Task: estimate the r2SCAN + SOC result for BaTeS2 (space group Imm2) (remark: The undoped crystal's own electrons and holes change the coefficient by 10 μV/K or more up to 10¹⁸ per cm³ at 900 K, and the second set's often at heavier doping and lower temperature too. Those values hang on the gap, and on giving electrons and holes the same relaxation time. r2SCAN usually makes a gap too narrow. HSE06 gives these bands a gap of 1.64 eV).
Answer: intrinsic electron or hole concentration at 600 K 2.8e+15 cm^-3 and intrinsic electron or hole concentration at 900 K 2e+17 cm^-3

Q: What does HSE06 + SOC give for ordered SnTe0.25S0.75 (space group Pm)?
A: The intrinsic electron or hole concentration at 600 K is 9.1e+16 cm^-3 and the intrinsic electron or hole concentration at 900 K is 1.4e+18 cm^-3.

Task: estimate the r2SCAN + SOC result for B31 RhSi (remark: The undoped crystal's own electrons and holes change the coefficient by 10 μV/K or more up to 10²¹ per cm³ at 300 K, up to 10²¹ at 600 K and up to 10²¹ at 900 K, and the second set's often at heavier doping and lower temperature too. Those values, of which some even have their sign reversed, hang on the overlap, and on giving electrons and holes the same relaxation time. HSE06 gives these bands no gap).
Answer: intrinsic electron or hole concentration at 300 K 8.5e+20 cm^-3, intrinsic electron or hole concentration at 600 K 1e+21 cm^-3 and intrinsic electron or hole concentration at 900 K 1.3e+21 cm^-3

Q: What does r2SCAN + SOC give for CaRh2O4 (space group Fd-3m) (remark: The undoped crystal's own electrons and holes change the coefficient by 10 μV/K or more up to 10¹⁸ per cm³ at 900 K, and the second set's often at heavier doping and lower temperature too. Those values hang on the gap, and on giving electrons and holes the same relaxation time. r2SCAN usually makes a gap too narrow. HSE06 gives these bands a gap of 3.12 eV)?
A: The intrinsic electron or hole concentration at 900 K is 5.6e+16 cm^-3.

Task: estimate the r2SCAN + SOC result for BiInS (space group C2/m) (remark: The undoped crystal's own electrons and holes change the coefficient by 10 μV/K or more up to 10¹⁹ per cm³ at 600 K and up to 10¹⁹ at 900 K, and the second set's often at heavier doping and lower temperature too. Those values hang on the gap, and on giving electrons and holes the same relaxation time. r2SCAN usually makes a gap too narrow. HSE06 gives these bands a gap of 0.41 eV).
Answer: intrinsic electron or hole concentration at 300 K 1.8e+16 cm^-3, intrinsic electron or hole concentration at 600 K 1.3e+18 cm^-3 and intrinsic electron or hole concentration at 900 K 7.2e+18 cm^-3

Task: estimate the r2SCAN + SOC result for BaCuScS3 (space group Cmcm) (remark: The undoped crystal's own electrons and holes change the coefficient by 10 μV/K or more up to 10¹⁸ per cm³ at 900 K, and the second set's often at heavier doping and lower temperature too. Those values hang on the gap, and on giving electrons and holes the same relaxation time. r2SCAN usually makes a gap too narrow. HSE06 gives these bands a gap of 1.76 eV).
Answer: intrinsic electron or hole concentration at 600 K 2.4e+15 cm^-3 and intrinsic electron or hole concentration at 900 K 1.6e+17 cm^-3

Q: What does r2SCAN + SOC give for KLaPdO3 (space group C2/m) (remark: The undoped crystal's own electrons and holes change the coefficient by 10 μV/K or more up to 10¹⁹ per cm³ at 600 K and up to 10²⁰ at 900 K, and the second set's often at heavier doping and lower temperature too. Those values, of which some even have their sign reversed, hang on the gap, and on giving electrons and holes the same relaxation time. r2SCAN usually makes a gap too narrow. HSE06 gives these bands a gap of 2.19 eV)?
A: The intrinsic electron or hole concentration at 600 K is 5.3e+17 cm^-3 and the intrinsic electron or hole concentration at 900 K is 8.3e+18 cm^-3.

Q: What does HSE06 + SOC give for stannite Cu2ZnSiSe4?
A: The intrinsic electron or hole concentration at 900 K is 2.3e+15 cm^-3.

Q: What does HSE06 + SOC give for Cs3AuGe4 (space group Pmmn)?
A: The intrinsic electron or hole concentration at 600 K is 9.6e+14 cm^-3 and the intrinsic electron or hole concentration at 900 K is 9.8e+16 cm^-3.

Q: What does HSE06 + SOC give for CuSnIrS4 (space group Imma)?
A: The intrinsic electron or hole concentration at 900 K is 7.9e+15 cm^-3.

Task: estimate the r2SCAN + SOC result for ZnAlSbTe (space group R3m).
Answer: intrinsic electron or hole concentration at 900 K 3.8e+15 cm^-3

Q: What does r2SCAN + SOC give for wurtzite ZnO (remark: The undoped crystal's own electrons and holes change the coefficient by 10 μV/K or more up to 10¹⁸ per cm³ at 900 K, and the second set's often at heavier doping and lower temperature too. Those values hang on the gap, and on giving electrons and holes the same relaxation time. r2SCAN usually makes a gap too narrow. HSE06 gives these bands a gap of 2.52 eV)?
A: The intrinsic electron or hole concentration at 900 K is 3.5e+16 cm^-3.

Task: estimate the HSE06 + SOC result for YWC2 (space group Pnma).
Answer: intrinsic electron or hole concentration at 300 K 1.9e+21 cm^-3, intrinsic electron or hole concentration at 600 K 2e+21 cm^-3 and intrinsic electron or hole concentration at 900 K 2.2e+21 cm^-3

Q: What does r2SCAN + SOC give for ordered Cd0.5Zn0.5Te (space group Cm)?
A: The intrinsic electron or hole concentration at 600 K is 9.7e+13 cm^-3 and the intrinsic electron or hole concentration at 900 K is 9.6e+15 cm^-3.

Q: What does HSE06 + SOC give for SrYCuTe2Se (space group Cmcm)?
A: The intrinsic electron or hole concentration at 600 K is 6.2e+14 cm^-3 and the intrinsic electron or hole concentration at 900 K is 4.6e+16 cm^-3.

Q: What does r2SCAN + SOC give for Ba2MgAs2 (space group Cmc21) (remark: The undoped crystal's own electrons and holes change the coefficient by 10 μV/K or more up to 10¹⁸ per cm³ at 900 K, and the second set's often at heavier doping and lower temperature too. Those values hang on the gap, and on giving electrons and holes the same relaxation time. r2SCAN usually makes a gap too narrow. HSE06 gives these bands a gap of 1.40 eV)?
A: The intrinsic electron or hole concentration at 600 K is 5.8e+14 cm^-3 and the intrinsic electron or hole concentration at 900 K is 5.6e+16 cm^-3.